Ba1 Cu1 Ga1 Sr1 (R3m) | r2SCAN+rVV10 | bare conduction-electron plasma energy E_p 2.56 eV | minimum unscreened plasma energy over polarizations 1.88 eV | energy of the lowest plasmon mode 9.10 eV | −Re(ε)/Im(ε) at a wavelength of 633 nm 0.97 | solar absorptance α_s (opaque) 37 % | luminous transmittance of a 10 nm thick film 49 %
In1 Mg6 Pd2 (Immm) | r2SCAN meta-GGA | enthalpy of formation -0.38 eV atom⁻¹
Cu1 Mg1 O4 Pd1 (Imma) | r2SCAN+U | max. atomic-sphere spin moment m_s 0.70 μB | energy by which the best altermagnetic configuration is favored over the best non-altermagnetic one -11 meV per magnetic atom
Ca1 Na1 Sb1 (P-62m) | r2SCAN+rVV10 | calculated smallest same-k valence-to-conduction gap with SOC 1.21 eV
Ca1 Cl6 In2 Mn1 (R-3) | r2SCAN+U+rVV10 shifted to the HSE06 gap | n_⊥c (λ = 589 nm) 2.02 | n_c(589 nm) 2.01
As4 Cu3 Rh1 Sr2 (P-4m2) | r2SCAN meta-GGA | bare conduction-electron plasma energy E_p 3.77 eV | minimum unscreened plasma energy over polarizations 2.24 eV | energy of the lowest plasmon mode 14.81 eV | −Re(ε)/Im(ε) at a wavelength of 633 nm 0.41 | solar absorptance α_s (opaque) 42 % | luminous transmittance of a 10 nm thick film 50 %
SbF3 (C2/m) | r2SCAN+rVV10 | VB1–VB2 splitting 0.35 eV
Cd1 F5 Rh1 (C2/c) | HSE06 hybrid DFT | calculated band gap E_g 3.16 eV
La1 P2 Rb3 S8 (P2_1) | r2SCAN+rVV10 | S 3p electron count per atom (filled states) 4.7 | centroid of the occupied S 3p PDOS (E_VBM = 0) -2.21 eV
Pt4 Sn3 Sr2 Ti1 (P-4m2), 119Sn Mössbauer spectrum | r2SCAN meta-GGA | mean IS (vs. CaSnO3 or SnO2) 1.59 mm/s
F6 Fr1 Np1 (P-1) | r2SCAN+U | site-projected magnetic moment of Np 1.78 μB
InS (Immm) | r2SCAN meta-GGA | band gap E_g neglecting spin-orbit coupling (r2SCAN) 1.79 eV [observed: InS (β, orthorhombic, Pnnm): band gap 2.07 eV (indirect)]